Simulation summary

PtTeCl₂ (P-1, #2) was studied in r2SCAN+rVV10, where its cell parameter a equals 3.966 Å, its length of lattice vector b equals 6.757 Å, its lattice parameter c equals 7.719 Å, its volumetric mass density equals 6.671 g/cc, its average nearest-neighbor distance ⟨d_NN⟩ equals 2.465 Å and its average layer spacing d_avg equals 7.360 Å.

A neutral O self-interstitial in Ca₃MnNiO₆ (R-3c, #167) (44-atom cell, from the pure elements) was studied in PBEsol (remark: not the ground state), where its formation energy E_f equals 1.19 eV.

Within SOGGA, Br substituting for S in CuBS2 (I-42d) (1 in 16) (remark: doubtful) is found to have a M_tot per cell of 0.288 Bohr magnetons and a maximum site-projected spin moment of 0.045 Bohr magnetons.

The (001) surface of NaReF₆ (Fm-3m, #225) (12.6 Å film) was studied in r2SCAN, where its average nearest-neighbor distance ⟨d_NN⟩ equals 1.926 Å, its vertical distance between the film's topmost and bottommost nuclei equals 12.16 Å and its separation of the closest pair of atoms equals 1.845 Å.

Within rVV10, a Ta substitutional on Nb in 2H-NbSe₂ (1 in 8) is found to have a cell parameter a of 3.507 Å, a lattice parameter c of 12.97 Å, an average bond length at the dopant site (6 nearest neighbors) of 2.628 Å and a ΔV/V (per-atom volumes) of -0.030 %.

Within PBEsol, the (101) surface of Ba₅AgZn₄ (P4/mmm, #123) (11.8 Å film) is found to have a density of electronic states g(E) within roughly 0.2 eV on either side of the Fermi level of 0.878 states/eV per atom.

Cu₂HfSe₂Te (C2/m, #12) was studied in r2SCAN, where its computed band gap E_g equals 0.43 eV.

VSn₄S₃Se₇ (P3m1, #156) was studied in HISS, where its maximum site-projected spin moment equals 1.999 Bohr magnetons.

Mn₂Pd₄MgBi (C2/m, #12) was studied in PBEsol, where its average volume per atom equals 16.1 A^3/atom.

Within sX-LDA, the (11-20) surface of CdCN₂ (R-3m, #166) (15.9 Å film) is found to have a conduction band minimum below the vacuum level of 2.76 eV.

Within vdW-DF2, the (11-20) surface of PdNi3 (R-3m) (3.9 Å film) is found to have a density of electronic states g(E) within roughly 0.2 eV on either side of the Fermi level of 1.622 states/eV per atom, a spin polarization near the Fermi level of -73.53 % and a maximum site-projected spin moment of 0.798 Bohr magnetons.

A neutral Se self-interstitial in Cd₄Se₃Te (Amm2, #38) (32-atom cell) was studied in r2SCAN, where its displacement d_max of the most displaced host atom equals 1.220 Å.

Within r2SCAN, a S substitutional on Br (5-fold site) in K₂NiBr₅ (P4/mmm, #123) (1 in 20) (remark: doubtful: the cells may differ in a second way, such as a distortion that only some of them made, so their differences needn't come from the stated change) is found to have an avg. dopant–NN distance of 2.125 Å and a ΔV/V (per-atom volumes) of 0.397 %.

A sheet of AlSe was studied in HSE06@PBE, where its conduction band minimum below the vacuum level equals 2.94 eV.

A neutral Mg monovacancy (4-fold site) in Mg₅Zn₄Al₄ (P-1, #2) (26-atom cell) was studied in PBEsol, where its density of electronic states g(E) within roughly 0.4 eV on either side of the Fermi level equals 0.384 states/eV per atom.

Within HSE06, the (001) surface of Y2InN (Cmcm) (4.8 Å film) (remark: doubtful: it includes the strain energy of another functional's geometry) is found to have a surface formation energy of 0.98 J/m².

Within HSE06, SrZrO3 (Pnma) is found to have a computed width of the largest electronic gap close to E_F of 5.310 eV and a computed electronic gap between occupied and empty levels of 5.310 eV.

Within M06-HF, Cd3Zn2S4Te (Imm2) is found to have a computed width of the largest electronic gap close to E_F of 6.102 eV and a computed electronic gap between occupied and empty levels of 6.102 eV.

Within rVV10, an In substitutional on Zr (next to 1 S and 5 Se) in Hf₂Zr₂S₃Se₅ (Pm, #6) (1 in 4) is found to have a substitution energy E_sub of 3.87 eV.

Within PBEsol, Ag₄Hg₂Sn₂SeS₇ (P1, #1) is found to have an average volume per atom of 24.3 A^3/atom.

Within HSE06, V₄Al₃ (I4/mmm, #139) (remark: doubtful: it includes the strain energy of another functional's geometry) is found to have a formation energy per atom of -0.28 eV/atom.

Within r2SCAN, Sc2HfZr5N8 (I4/mmm) is found to have a density of electronic states g(E) within roughly 0.4 eV on either side of the Fermi level of 0.293 states/eV per atom and a formation energy referenced to the Pm-3m phases of ScZr₃N₄ and ScHf₃N₄ of -2.613 meV per atom.

The (010) surface of Ni₂VP₃ (Pmc2₁, #26) (8.6 Å film) was studied in r2SCAN, where its average nearest-neighbor distance ⟨d_NN⟩ equals 2.275 Å, its vertical distance between the film's topmost and bottommost nuclei equals 7.866 Å and its separation of the closest pair of atoms equals 2.223 Å.

SnGe₆Se₂S₃Te₂ (Imm2, #44) was studied in r2SCAN (remark: doubtful: the cell and its end members may not have kept one structure), where its formation energy referenced to the Imm2 phases of SnGe₆Se₅Te₂ and SnGe₆S₅Te₂ equals 6.066 meV per atom.

A Cs substitutional on Rb (site 2 of 2) in Rb₂PdF₂Cl₂ (Pmm2, #25) (1 in 8) was studied in DD-r2SCANH (remark: doubtful), where its computed width of the largest electronic gap close to E_F equals 6.058 eV.

Within HSE06, Hf2ZnAl3 (R-3m) is found to have a density of electronic states g(E) within roughly 0.4 eV on either side of the Fermi level of 0.333 states/eV per atom.

Within r2SCAN, a sheet of TiMn₂S₆ (C2/m, #12) (1 layer) is found to have a computed band gap E_g of 0.33 eV.

Within r2SCAN, MgZnCd₃STe₄ (Cc, #9) is found to have a hole effective mass (harmonic mean over directions) of 0.471 m0 and a formation energy referenced to the Imm2 phases of Mg₂Cd₃STe₄ and Zn₂Cd₃STe₄ of 1.336 meV per atom.

A neutral Ir-on-Ni antisite defect in Y₂IrNi (P4/mmm, #123) (32-atom cell) was studied in HSEsol, where its density of electronic states g(E) within roughly 0.4 eV on either side of the Fermi level equals 0.421 states/eV per atom.

Ag₂In₃Sn₂ (C2/m, #12) was studied in r2SCAN, where its separation of the closest pair of atoms equals 2.841 Å.

The (11-20) surface of CoPd (P-6m2) (4.0 Å film) was studied in HSE12s, where its computed band gap E_g equals 0.00 eV. Experimentally, bulk Pd0.5Co0.5 (alloy) has a band gap of 0 eV (metallic, no gap).

A Zr substitutional on Sc in ScIrGa₂ (P2₁/m, #11) (1 in 8) was studied in r2SCAN, where its cell parameter a equals 4.216 Å, its length of lattice vector b equals 6.547 Å, its lattice parameter c equals 5.265 Å, its average bond length at the dopant site (13 nearest neighbors) equals 3.041 Å and its ΔV/V (per-atom volumes) equals -0.192 %.